crystal & symmetry & case & method & remark & result \\
\hline
Fe5Si & P4/mmm & - & PBEsol & doubtful: it relaxed to a cell whose proportions differ from the given one's by over 8% & formation enthalpy -0.19 eV/atom \\
Ca$_2$LaBiO$_6$ & #148 & (11$\bar{2}$0) slab, t$_{film}$ = 9.0 Å & HSE06 & - & EA 3.31 eV \\